With DD-RSH-CAM, we obtain for the Ca_Ge defect in diamond-cubic Ge (remark: an unsure finite-size correction; spin-orbit coupling matters here, and is left out; may be too deep; a charge may not be stable; this method missed its lab check) a (−/2−) CTL above the VBM of 0.25 eV and a (−/2−) CTL below the CBM of 0.47 eV.